Compound  Symmetry  System  Functional  Calculated direct gap Eg,dir [eV]  experimental value
WMoS3Se  P3m1  -  LDA  0.974  -
LaAgTa2O7  I-4m2  +2% uniaxial strain along [110]  GGA-PBE  1.462  -
HfTi2O6  C222  at 1 GPa  GGA-PBE  3.902  -
LaLuAl2O6  I-42m  -  LDA  3.788  -
α-quartz GeO2  -  -2% biaxial strain in the (10-10) plane  HSE06@PBE  5.121  unstrained GeO2 (hexagonal, quartz type, P3121): band gap 6.6 eV
HfTi3O8  C222  +1.5% biaxial strain in the (100) plane  LDA  2.252  -
LiNbO3-type MgSnO3  -  -  LDA  2.495  -
PbTiO3  Pm-3m  on the lattice of PbHfO3  GW (G0W0@PBEsol)  2.788  -
CaMgF2I2  R-3m  -  HSE06@PBE  4.613  -
Zn2SSe  P3m1  +3% biaxial strain in the (0001) plane  GW (G0W0@PBE)  2.325  -
In4GaAlN6  Cm  +2% uniaxial strain along [001], other dimensions held  HSE06@PBE  1.217  -
diamond cubic Si  Fd-3m  -  HSE  3.299  smallest direct gap 3.4 eV (298 K, at Γ)